First-principles data

With PBE, we obtain for HfMoN2 (P-3m1) (-3% biaxial strain in the (0001) plane) a density of states within about 0.2 eV of the Fermi energy of 0.231 states/eV per atom, an average vF of 3.971 10⁵ m/s, an E_strained − E_unstrained of 36.69 meV/atom and a mean biaxial stress (tension positive) of -18.85 GPa.